Simulation summary

the reaction SiH2Cl2* → SiHCl2* + H* on Si-terminated Mo3Si(110) precovered with 3.0 CO per nm², 1.35 nm² cell by rev-vdW-DF2 (remark: this method missed its lab check on clean surfaces' barriers; the top lies below the separated reactants or products) -> activation barrier for the back reaction starting from separately adsorbed products -0.01 eV, apparent activation barrier, referenced to the gas-phase reactant -1.34 eV, coverage-induced shift of the transition-state energy from its clean-surface value, both relative to the gas phase 0.07 eV
C–O bond scission in adsorbed CO on NbSi2(10-12) (Si-terminated) with 13.7 extra Si atoms per nm², slab cell with a surface area of 1.53 nm² by r2SCAN+rVV10//rev-vdW-DF2 (remark: the same calculation in rev-vdW-DF2 missed its lab check on clean surfaces' barriers; the layer has a lower arrangement that the search missed; the surface itself rearranges) -> activation barrier for the back reaction starting from separately adsorbed products 2.37 eV, apparent activation barrier, referenced to the gas-phase reactant -0.52 eV, coverage-induced shift of the transition-state energy from its clean-surface value, both relative to the gas phase -0.20 eV
HCOOH* → CHOH* + O* on Ru(0001) precovered with 2.0 CH2CHCHCH2/nm², slab cell with a surface area of 1.02 nm² by optB88-vdW//rev-vdW-DF2 (remark: the same calculation in rev-vdW-DF2 missed its lab check on clean surfaces' barriers; an adsorbed state may be short-lived) -> activation barrier for the back reaction starting from separately adsorbed products 1.12 eV
dissociation of adsorbed HCHO into adsorbed HCO and H on O-precovered Mo(110) (10.7 O atoms per nm²), slab cell with a surface area of 1.12 nm² by optB88-vdW//rev-vdW-DF2 (remark: the same calculation in rev-vdW-DF2 missed its lab check on clean surfaces' barriers; the layer rearranges into a lower form than its reference; the layer has a lower arrangement that the search missed) -> activation barrier for the back reaction starting from separately adsorbed products 0.96 eV
NiCl2* → NiCl* + Cl* on a NiAl(110) slab (Al/Ni-terminated) with a preadsorbed Cl coverage of 7.5 nm⁻², slab cell with a surface area of 0.94 nm² by r2SCAN+rVV10//rev-vdW-DF2 (remark: the same calculation in rev-vdW-DF2 missed its lab check on clean surfaces' barriers; the saddle has no imaginary mode on a rigid slab; the layer rearranges into a higher form than its reference, and a lower one may exist) -> activation barrier for the back reaction starting from separately adsorbed products 1.10 eV, apparent activation barrier, referenced to the gas-phase reactant -1.53 eV, coverage-induced shift of the transition-state energy from its clean-surface value, both relative to the gas phase 1.03 eV
SiH3Cl* → SiH2Cl* + H* elementary reaction on Si-terminated PtSi ((011) facet, axes b < a < c) with an Cl precoverage of 6.3 per nm², slab cell with a surface area of 1.58 nm² by rev-vdW-DF2 (remark: this method missed its lab check on clean surfaces' barriers; the surface itself rearranges) -> activation barrier for the back reaction starting from separately adsorbed products 0.73 eV
elementary step SiH3Cl* → SiH3* + Cl* on NiSi(111) (Ni/Si termination) precovered with 1.9 cyclopentadienyl (Cp) per nm², slab cell with a surface area of 1.54 nm² by rev-vdW-DF2 (remark: this method missed its lab check on clean surfaces' barriers) -> activation barrier for the back reaction starting from separately adsorbed products 1.48 eV, apparent activation barrier, referenced to the gas-phase reactant -0.36 eV
elementary step Si2H6* → 2 SiH3* on a C54-TiSi2(111) slab with Si termination and 1.7 C6H6/nm² precoverage, slab cell with a surface area of 1.82 nm² by optB88-vdW//rev-vdW-DF2 (remark: the same calculation in rev-vdW-DF2 missed its lab check on clean surfaces' barriers; the saddle is mainly another motion than the bond's breaking; further bonds break past the saddle) -> activation barrier for the back reaction starting from separately adsorbed products 0.58 eV, apparent activation barrier, referenced to the gas-phase reactant -0.40 eV
the reaction Co(CH3CH(CH2)NC(CH3)NCH(CH3)CH3)* → Co* + CH3CH(CH2)NC(CH3)NCH(CH3)CH3* on Co/Si-terminated CoSi(100) precovered with 15.4 Si per nm², 1.56 nm² cell by RPBE//rev-vdW-DF2 (remark: the surface itself rearranges; the layer rearranges into a lower form than its reference; an adsorbed state may be short-lived; the layer is metastable) -> activation barrier for the back reaction starting from separately adsorbed products 1.81 eV
elementary step Rh(cyclo[CCH2CH2CHCHCH2CH2CH])(ads) → Rh(ads) + cyclo[CCH2CH2CHCHCH2CH2CH](ads) on Rh(211) at an O precoverage of 15.0 nm⁻², slab cell with a surface area of 1.07 nm² by rev-vdW-DF2 (remark: this method missed its lab check on clean surfaces' barriers; the surface itself rearranges; the layer rearranges into a higher form than its reference, and a lower one may exist; the search may have missed a lower arrangement of the layer; a lower path may have been missed; only an estimate, as no saddle converged) -> activation barrier for the back reaction starting from separately adsorbed products 1.00 eV
the reaction O2* → 2 O* on Ir(111) precovered with 1.9 (Cp) per nm², 1.61 nm² cell by rev-vdW-DF2 (remark: this method missed its lab check on clean surfaces' barriers; the layer has a lower arrangement that the search missed) -> activation barrier for the back reaction starting from separately adsorbed products 2.34 eV
the reaction Si3H8* → SiH3SiHSiH3* + H* on Ru/Si-terminated CsCl-type RuSi(110) precovered with 6.2 CO per nm², 0.97 nm² cell by rev-vdW-DF2 (remark: this method missed its lab check on clean surfaces' barriers; an adsorbed state may be short-lived; the barrier may be too high, as the path starts above the reactants' lowest state) -> activation barrier for the back reaction starting from separately adsorbed products 0.96 eV
reaction NiCp(NO)* → Ni(cyclo[CCHCHCHCH])(NO)* + H* on Ni-terminated δ-Ni2Si(100) (axes b < a < c) precovered with 15.3 Si per nm², slab cell with a surface area of 1.05 nm² by rev-vdW-DF2 (remark: this method missed its lab check on clean surfaces' barriers; the surface itself rearranges; an adsorbed state may be short-lived; a lower path, on which other bonds change too, may exist) -> activation barrier for the back reaction starting from separately adsorbed products 2.65 eV
elementary step CO* → C* + O* on a CoAl(110) slab exposing both Al and Co and precovered with 6.6 CO/nm², slab cell with a surface area of 0.91 nm² by r2SCAN+rVV10//rev-vdW-DF2 (remark: the same calculation in rev-vdW-DF2 missed its lab check on clean surfaces' barriers; the layer rearranges into a higher form than its reference, and a lower one may exist; the energy of spin polarization is rev-vdW-DF2's; the slab's lower magnetic state isn't used) -> activation barrier for the back reaction starting from separately adsorbed products 2.03 eV
SiH3Cl* → SiH2Cl* + H* elementary reaction on Si-terminated IrSi ((011) facet, axes b < a < c) with an F precoverage of 5.1 per nm², slab cell with a surface area of 1.57 nm² by optB88-vdW//rev-vdW-DF2 (remark: the same calculation in rev-vdW-DF2 missed its lab check on clean surfaces' barriers) -> activation barrier for the back reaction starting from separately adsorbed products 1.22 eV
SiH3Cl(ads) → SiH3(ads) + Cl(ads) on MoSi2(112) (tetragonal, Si termination, Br precoverage 6.5 nm⁻²), slab cell with a surface area of 1.24 nm² by RPBE//rev-vdW-DF2 (remark: the surface itself rearranges; the layer rearranges into a higher form than its reference, and a lower one may exist; the layer has a lower arrangement that the search missed; the barrier may be too high, as the path starts above the reactants' lowest state) -> activation barrier for the back reaction starting from separately adsorbed products 1.80 eV
the reaction Si3H8* → SiH3SiH2* + SiH3* on Si-terminated TaSi2(10-12) precovered with 7.9 CH3 per nm², 1.53 nm² cell by r2SCAN+rVV10//rev-vdW-DF2 (remark: the same calculation in rev-vdW-DF2 missed its lab check on clean surfaces' barriers; the surface itself rearranges; the layer rearranges into a higher form than its reference, and a lower one may exist; an adsorbed state may be short-lived; the layer has a lower arrangement that the search missed; counts from the reactant's rearranged layer; the top may be too high, as its layer is in a higher form than the reactant's; further bonds break past the saddle) -> activation barrier for the back reaction starting from separately adsorbed products 2.28 eV
reaction Rh(C2H4)2* → Rh(C2H4)* + C2H4* on Al/Rh-terminated RhAl(110) precovered with 5.9 AlCl per nm², slab cell with a surface area of 1.01 nm² by RPBE//rev-vdW-DF2 (remark: an adsorbed state may be short-lived; the barrier may be too high, as the path starts above the reactants' lowest state; the layer rearranges into a higher form than its reference, and a lower one may exist; the barrier may be too low, as DFT didn't follow the whole path) -> activation barrier for the back reaction starting from separately adsorbed products 3.05 eV
the reaction SiH3CH3* → CH3* + SiH3* on Si-terminated MnP-type RhSi(011) (axes b < a < c) precovered with 12.6 Si per nm², 1.58 nm² cell by RPBE//rev-vdW-DF2 (remark: the search may have missed a lower arrangement of the layer) -> activation barrier for the back reaction starting from separately adsorbed products 2.52 eV, apparent activation barrier, referenced to the gas-phase reactant 1.94 eV
Cl elimination from adsorbed SiH2Cl2 to adsorbed SiH2Cl on Si-terminated NiSi2(111) already carrying 8.7 Cl/nm², slab cell with a surface area of 1.15 nm² by optB88-vdW//rev-vdW-DF2 (remark: the same calculation in rev-vdW-DF2 missed its lab check on clean surfaces' barriers; the surface itself rearranges; the layer rearranges into a higher form than its reference, and a lower one may exist; the barrier may be too high, as the path starts above the reactants' lowest state) -> activation barrier for the back reaction starting from separately adsorbed products 1.42 eV
*Al(CH3)3 decomposition to *Al(CH3)2 + *CH3 over the Al-terminated (110) facet of Al3Ta already covered by 5.7 I adatoms per nm², slab cell with a surface area of 1.4 nm² by r2SCAN+rVV10//rev-vdW-DF2 (remark: the same calculation in rev-vdW-DF2 missed its lab check on clean surfaces' barriers; an adsorbed state may be short-lived; the layer rearranges into a higher form than its reference, and a lower one may exist; only an estimate, as no saddle converged) -> activation barrier for the back reaction starting from separately adsorbed products 0.51 eV
Si3H8(ads) → SiH3SiHSiH3(ads) + H(ads) on WSi2(112) (tetragonal, Si termination, O precoverage 12.9 nm⁻²), slab cell with a surface area of 1.24 nm² by optB88-vdW//rev-vdW-DF2 (remark: the same calculation in rev-vdW-DF2 missed its lab check on clean surfaces' barriers; the surface itself rearranges; may include a further rebuilding of the surface) -> activation barrier for the back reaction starting from separately adsorbed products 1.48 eV, apparent activation barrier, referenced to the gas-phase reactant 0.34 eV